r2SCAN+rVV10 run on orthorhombic V4NiGa (#65) finished: electronic density of states near the Fermi level (within about 0.2 eV) = 0.665 states/eV per atom
MACE-MPA-0 (machine-learned potential) run on trigonal Cd3Hg3SeTe5 (#156), neutral point defect Hg_i, 36-atom cell, from the pure elements finished: energy of formation = 0.8 eV
PBEsol run on tetragonal Ag2InGaTe4 (#121) finished: bulk modulus B = 47 GPa
HSE06 run on tetragonal Zr5Zn(110) surface (#123), 8.9 Å film finished: electron work function = 3.9 eV
PET-OMat-S (machine-learned potential) run on trigonal TiPt2S2Se4 (#164), neutral point defect v_S, 36-atom cell, from the pure elements (remark: doubtful: it includes the strain energy of another functional's geometry) finished: energy of formation = 1.9 eV
LDA run on ScAg2ZnF7 (Imm2), In substituting for Zn, 1 in 4 (remark: doubtful: it includes the strain energy of another functional's geometry) finished: energy of substitution = -0.1 eV
rev-vdW-DF2 run on 1T-PtSe2 (#164), point defect Sc_Pt, 1 in 9 finished: electronic density of states near the Fermi level (within about 0.4 eV) = 0.265 states/eV per atom
PBEsol run on scheelite-type SrMoO4 (I41/a), Ti substituting for Mo, 1 in 4 finished: energy of substitution = 2.5 eV
HSE06 run on tetragonal MgCdZn2S4 (#121) finished: calculated width of the largest electronic gap close to EF = 3.216 eV, calculated HOMO-LUMO gap = 3.216 eV
LDA run on tetragonal Zr4NbN4 (#87), neutral point defect Zr_i, 36-atom cell, from the pure elements (remark: doubtful: it includes the strain energy of another functional's geometry) finished: energy of formation = 7.2 eV
PBEsol run on monoclinic In3AlP3As (#8), neutral point defect v_In (site 2 of 2), 32-atom cell, from the pure elements (remark: doubtful: the cell, or its vacuum, may be too small for this result) finished: energy of formation = 3.2 eV
r2SCAN+SOC run on Ca2Pd4SnGe3 (P-4m2), Si substituting for Ge (4-fold site), 1 in 12 finished: energy of substitution = 0.0 eV